Computed values

| Crystal | Symmetry | Method | Remark | Energy of mixing from Cu3VS4 and Cu3VSe4 in the P-43m structure [meV/atom] |
|---|---|---|---|---|
| Cu₃VSe₂S₂ | Cmm2, no. 35 | r2SCAN | doubtful: it includes the strain energy of another functional's geometry | -2.508 |